First-principles data

[r2SCAN+rVV10] Ba2Zn2Bi2O (barium zinc bismuth oxide) in P63/mmc, (0001) facet, outermost layer BaO, subsurface Zn and, on the other side, outermost layer Zn, subsurface Bi: surface energy γ̄ (mean of top and bottom surfaces) = 0.68 J m-2, mean tensile surface stress τ (in-plane average) = 1.0 N/m
[r2SCAN meta-GGA] Ca2Ir3PdGa4 intermetallic in P-4m2, (101) facet, outermost layer PdGa, subsurface IrGa and, on the other side, outermost layer 2 Ca, subsurface IrGa: surface energy γ̄ (mean of top and bottom surfaces) = 1.35 J m-2, mean tensile surface stress τ (in-plane average) = 0.8 N/m
[r2SCAN meta-GGA] Fe6Ge5 (iron germanide) in C2/m, (110) facet, outermost layer 2 Ge, subsurface Fe and, on the other side, outermost layer FeGe, subsurface Ge: surface energy γ̄ (mean of top and bottom surfaces) = 1.42 J m-2, mean tensile surface stress τ (in-plane average) = 2.1 N/m
[r2SCAN meta-GGA] Sr3Ir4In4 intermetallic in I-43m, (211) facet, outermost layer Sr (out of SrIrIn), subsurface In and, on the other side, outermost layer IrIn (out of SrIrIn), subsurface 2 Ir: surface energy γ̄ (mean of top and bottom surfaces) = 1.06 J m-2, mean tensile surface stress τ (in-plane average) = 1.2 N/m
[r2SCAN+rVV10] Ce3TiSb5 (cerium titanium antimonide) in P63/mcm, (10-11) facet, outermost layer CeSb, subsurface Sb and, on the other side, outermost layer Sb, subsurface Ce: surface energy γ̄ (mean of top and bottom surfaces) = 1.07 J m-2, mean tensile surface stress τ (in-plane average) = 0.6 N/m
[r2SCAN meta-GGA] CrWN2 (chromium tungsten nitride) in Amm2, (011) facet, outermost layer 2 N, subsurface W and, on the other side, outermost layer Cr, subsurface W: surface energy γ̄ (mean of top and bottom surfaces) = 2.93 J m-2, mean tensile surface stress τ (in-plane average) = 7.4 N/m
[r2SCAN meta-GGA] (01-12)-oriented skutterudite Co2Ge3S3 surface in R-3, outermost layer S, subsurface Ge and, on the other side, outermost layer Ge2S2, subsurface Co2GeS: surface energy γ̄ (mean of top and bottom surfaces) = 1.27 J m-2, mean tensile surface stress τ (in-plane average) = -0.3 N/m
[r2SCAN meta-GGA] (20-1)-oriented Cu2Al2Se3S surface in C2, outermost layer Cu, subsurface S and, on the other side, outermost layer Se, subsurface Al: surface energy γ̄ (mean of top and bottom surfaces) = 0.53 J m-2, mean tensile surface stress τ (in-plane average) = -0.2 N/m
[r2SCAN meta-GGA] Ti3PtGa2 intermetallic in P4/mmm, (001) facet, outermost layer Ga, subsurface Ti and Pt and, on the other side, outermost layer Ti, subsurface Ga, Ti and Pt: surface energy γ̄ (mean of top and bottom surfaces) = 2.35 J m-2, mean tensile surface stress τ (in-plane average) = -0.2 N/m
[r2SCAN+rVV10] (01-18)-oriented ZnInAsTe surface in R3m, outermost layer half a layer of InAs, subsurface ZnTe: surface energy γ̄ (mean of top and bottom surfaces) = 0.65 J m-2, mean tensile surface stress τ (in-plane average) = 0.4 N/m
[r2SCAN meta-GGA] RuIn3 intermetallic in P42/mnm, (001) facet, outermost layer In, subsurface In and, on the other side, outermost layer RuIn, subsurface In: surface energy γ̄ (mean of top and bottom surfaces) = 1.29 J m-2, mean tensile surface stress τ (in-plane average) = 0.9 N/m
[r2SCAN meta-GGA] La5NiPb3 intermetallic in P63/mcm, (0001) facet, outermost layer La (out of La2Ni), subsurface La3Pb3 and, on the other side, outermost layer LaNi (out of La2Ni), subsurface La3Pb3: surface energy γ̄ (mean of top and bottom surfaces) = 0.80 J m-2, mean tensile surface stress τ (in-plane average) = 0.2 N/m
[r2SCAN meta-GGA] (010)-oriented CaAl2SiO6 surface in C2, outermost layer 2 O, subsurface Ca: surface energy γ̄ (mean of top and bottom surfaces) = 1.64 J m-2, mean tensile surface stress τ (in-plane average) = 1.1 N/m
[r2SCAN meta-GGA] YScAl4 intermetallic in F-43m, (111) facet, outermost layer 3 Al, subsurface Sc and, on the other side, outermost layer Y, subsurface Al: surface energy γ̄ (mean of top and bottom surfaces) = 1.40 J m-2, mean tensile surface stress τ (in-plane average) = 2.0 N/m
[r2SCAN+rVV10] BeCdSn2As4 (beryllium cadmium tin arsenide) in I-4, (121) facet, outermost layer Sn, subsurface As and, on the other side, outermost layer As, subsurface Sn: surface energy γ̄ (mean of top and bottom surfaces) = 0.77 J m-2, mean tensile surface stress τ (in-plane average) = 0.5 N/m
[r2SCAN meta-GGA] pirquitasite (Ag2ZnSnS4) in I-4, (103) facet, outermost layer S, subsurface Zn and, on the other side, outermost layer Sn, subsurface S: surface energy γ̄ (mean of top and bottom surfaces) = 0.53 J m-2, mean tensile surface stress τ (in-plane average) = 0.1 N/m
[r2SCAN meta-GGA] Mo5B2P in I4/mcm, (110) surface, ending in half a plane of Mo over Mo2P2 and, on the other side, ending in half a plane of Mo over B: surface energy γ̄ (mean of top and bottom surfaces) = 2.86 J m-2, mean tensile surface stress τ (in-plane average) = 3.4 N/m
[r2SCAN+rVV10] AuRuTe4 (gold ruthenium telluride) in P2/m, (10-1) facet, outermost layer Te, subsurface Au and, on the other side, outermost layer Te, subsurface Ru: surface energy γ̄ (mean of top and bottom surfaces) = 0.70 J m-2, mean tensile surface stress τ (in-plane average) = 0.7 N/m
[r2SCAN meta-GGA] PdPt2 intermetallic in I4/mmm, (001) facet, outermost layer Pd, subsurface Pt and, on the other side, outermost layer Pt, subsurface Pt: surface energy γ̄ (mean of top and bottom surfaces) = 1.95 J m-2, mean tensile surface stress τ (in-plane average) = 2.7 N/m
[r2SCAN meta-GGA] Mn4As3 (manganese arsenide) in C2/m, (001) facet, outermost layer Mn, subsurface As and As and, on the other side, outermost layer Mn, subsurface As, Mn, As, Mn and MnAs: surface energy γ̄ (mean of top and bottom surfaces) = 0.83 J m-2, mean tensile surface stress τ (in-plane average) = 0.0 N/m
[r2SCAN meta-GGA] (100)-oriented B2 TiRu surface in Pm-3m, outermost layer Ru, subsurface Ti and, on the other side, outermost layer Ti, subsurface Ru: surface energy γ̄ (mean of top and bottom surfaces) = 3.20 J m-2, mean tensile surface stress τ (in-plane average) = 2.0 N/m
[r2SCAN meta-GGA] Ti3CrC2As2 in P3m1, (10-12) surface, ending in TiAs over half a plane of C, TiAs and Ti and, on the other side, ending in half a plane of C over Cr: surface energy γ̄ (mean of top and bottom surfaces) = 1.67 J m-2, mean tensile surface stress τ (in-plane average) = 2.0 N/m
[r2SCAN meta-GGA] YRu3Si2 in P6/mmm, (10-10) surface, ending in half a plane of Si over 2 Ru and, on the other side, ending in half a plane of Si over YRu: surface energy γ̄ (mean of top and bottom surfaces) = 2.23 J m-2, mean tensile surface stress τ (in-plane average) = 2.9 N/m
[r2SCAN meta-GGA] NdCo12B6 in R-3m, (10-11) surface, ending in 2 Co over Co and, on the other side, ending in Nd over 2 Co: surface energy γ̄ (mean of top and bottom surfaces) = 2.52 J m-2, mean tensile surface stress τ (in-plane average) = 1.6 N/m